Simulation summary

Compound  Symmetry  System  experiment  Method  Remark  Result
Hf-Mn-Rh compound Hf$_4$MnRh$_3$  P4/mmm, No. 123  -  -  rev-vdW-DF2  -  electronic density of states near the Fermi level (within about 0.2 eV) 0.652 states/eV per atom
CrCo8  I4/mmm  +2.4% uniaxial strain along [100]  -  DFT-LDA  doubtful  electronic density of states near the Fermi level (within about 0.2 eV) 1.428 states/eV per atom; degree of spin polarisation around E$_F$ -39.72 %; largest atomic spin magnetic moment 1.395 μB
Y-Pd compound YPd  Cmcm, No. 63  -  -  HSE06 hybrid DFT  -  electronic density of states near the Fermi level (within about 0.2 eV) 0.557 states/eV per atom; average band velocity magnitude at E$_F$ 5.857 10⁵ m/s
PtZn2Ge  P63/mmc  +3% biaxial strain in the (0001) plane  -  DFT (PBEsol)  -  electronic density of states near the Fermi level (within about 0.2 eV) 0.185 states/eV per atom; strain energy 26.52 meV per atom; mean biaxial stress (tension positive) 8.467 GPa
Ru4Cu3Al3  Cm  -0.8% biaxial strain in the (001) plane  -  DFT (PBEsol)  -  electronic density of states near the Fermi level (within about 0.2 eV) 0.867 states/eV per atom; strain energy 1.188 meV per atom; mean biaxial stress (tension positive) -1.695 GPa
barium platinum arsenide (BaPt$_2$As)  I-42d, No. 122  -  -  DFT-LDA  -  electronic density of states near the Fermi level (within about 0.2 eV) 0.312 states/eV per atom
Co3Ni2Cu  P3m1  -  -  DFT (PBEsol)  -  electronic density of states near the Fermi level (within about 0.2 eV) 0.970 states/eV per atom; degree of spin polarisation around E$_F$ -66.17 %; largest atomic spin magnetic moment 1.668 μB
Pt-Au-Pb compound PtAuPb$_2$  Pmma, No. 51  -  -  HSE06 hybrid DFT  -  electronic density of states near the Fermi level (within about 0.2 eV) 0.339 states/eV per atom
Mn3Al2Si  Cmmm  -  -  r2SCAN+rVV10  -  electronic density of states near the Fermi level (within about 0.2 eV) 0.416 states/eV per atom; degree of spin polarisation around E$_F$ -33.54 %; largest atomic spin magnetic moment 2.637 μB
V-Fe-Pt compound VFe$_2$Pt$_2$  C2/m, No. 12  +2% uniaxial strain along [010], other dimensions held  -  DFT (PBEsol)  doubtful  electronic density of states near the Fermi level (within about 0.2 eV) 1.028 states/eV per atom; degree of spin polarisation around E$_F$ -28.78 %; largest atomic spin magnetic moment 2.581 μB; strain energy 4.466 meV per atom; uniaxial stress (tension positive) 5.395 GPa
Mn-Au compound MnAu$_2$  C2/m, No. 12  -  MnAu2 (tetragonal, I4/mmm): ordered moment 3.04 μB (for Mn, 290 K)  optPBE-vdW  -  electronic density of states near the Fermi level (within about 0.2 eV) 0.523 states/eV per atom; largest atomic spin magnetic moment 3.942 μB
W-Co-Pt compound WCoPt$_2$  P4/mmm, No. 123  -  -  v2-sregTM  not the ground state  electronic density of states near the Fermi level (within about 0.2 eV) 1.132 states/eV per atom; average band velocity magnitude at E$_F$ 2.691 10⁵ m/s; degree of spin polarisation around E$_F$ 26.21 %; largest atomic spin magnetic moment 1.269 μB
Y3Cd4Al2  C2/m  -  -  DFT (PBEsol)  -  electronic density of states near the Fermi level (within about 0.2 eV) 0.680 states/eV per atom
cesium technetium fluoride (CsTcF$_6$)  R-3m, No. 166  -  -  DFT (PBEsol)  -  electronic density of states near the Fermi level (within about 0.2 eV) 1.945 states/eV per atom
HfN  P-62m  +3% biaxial strain in the (0001) plane  -  SOGGA  -  electronic density of states near the Fermi level (within about 0.2 eV) 0.629 states/eV per atom; strain energy 32.36 meV per atom; mean biaxial stress (tension positive) 13.81 GPa
Sr-Pd-Al compound Sr$_2$Pd$_2$Al  Fdd2, No. 43  +2% biaxial strain in the (001) plane  -  r2SCAN meta-GGA  -  electronic density of states near the Fermi level (within about 0.2 eV) 0.512 states/eV per atom; strain energy 5.668 meV per atom; mean biaxial stress (tension positive) 1.861 GPa